Formula, Symmetry, System, Functional, Result
potassium cobalt nickel oxide K2CoNiO4, P-3m1, -, SevenNet-0 (machine-learned potential), lowest Γ-point phonon frequency excluding acoustic modes (imaginary reported as negative) 51.24 1/cm
Ti4Si3Ge, P2/m, "+1% biaxial strain in the (001) plane, other dimensions held", PBE, mean nearest-neighbour distance 2.632 Å; shortest Ge nearest-neighbour distance 2.687 Å; longest Ge–neighbour distance in the first coordination sphere 3.051 Å
titanium tantalum oxide TiTaO4, P-4m2, -, SevenNet-l3i5 (machine-learned potential), lowest Γ-point phonon frequency excluding acoustic modes (imaginary reported as negative) -79.09 1/cm
Pt2TeSe3, P2/m, +2% biaxial strain in the (001) plane, PBE+D3(BJ), V/N 21.2 Å³ per atom